Q: What does r2SCAN+rVV10 give for the reaction O-H* + RuCpEt(CO)2 → O-Ru(C5H5)(CO)2* + C2H6 (RuCpEt(CO)2 = dicarbonyl(cyclopentadienyl)(ethyl)ruthenium) on methylated a-SiO₂ (SiOCH model) with 2.8 Si-CH₃ and 1.4 OH per nm² (1.45 nm² periodic slab model) (remark: one patch of a glass that a learned potential made; the slab may have a lower form)?
A: The q_B(reacting O, TS) from Bader charge analysis is -1.57 e, the q_B(reacting H, TS) from Bader charge analysis is 0.22 e, the q_B(reacting Ru, TS) from Bader charge analysis is 0.94 e and the q_B(reacting C, TS) from Bader charge analysis is -0.20 e.